First-principles data

| Crystal | Symmetry | System | Method | Remark | Result |
|---|---|---|---|---|---|
| wurtzite gallium nitride | P63mc, no. 186 | tin–manganese complex (Sn_Ga–Mn_Ga), charge +1, spin 2, about C1 symmetry, nucleus: Ga with 4 N at 1.94 to 1.95 Å, 3.18 Å from the atom with the most spin | HSE06 | the sign means little, as η is near 1 | nuclear quadrupole coupling constant (NQCC) of gallium-69 -4.43 MHz; asymmetry of the EFG tensor 0.93 |
| monoclinic gallium(III) oxide | - | nitrogen–chlorine complex (N_O–Cl_O), charge +1, spin 1/2, on the O site with 3 Ga at a mean 1.91 Å and the O site with 3 Ga at a mean 1.87 Å, about C1 symmetry, nucleus: Ga with 3 O at 1.83 to 1.86 Å and 1 N at 1.89 Å, 1.89 Å from the atom with the most spin | r²SCAN on HSE06 geometries | - | nuclear quadrupole coupling constant (NQCC) of gallium-69 15.2 MHz; net unpaired spin inside the atomic Voronoi polyhedron -0.003 electrons |